Computed values

## Nb2Y5LaO14 (C2/m)
WC results
remark: doubtful: it includes the strain energy of another functional's geometry
ΔEf: -3.5 eV per atom

## Ga3AlIn4Se4Te4, free-standing 2D crystal
PBE results
ΔEf: -0.4 eV per atom

## TiO2 (P3121)
LAK results
remark: doubtful: it includes the strain energy of another functional's geometry
ΔEf: -3.3 eV per atom
experimental value: TiO2 (rutile, P42/mnm): formation enthalpy = -944 kJ/mol (298 K)

## Bi2SSeTe (R3m)
PET-OMat-S+D3(BJ) (machine-learned potential) results
ΔEf: -0.4 eV per atom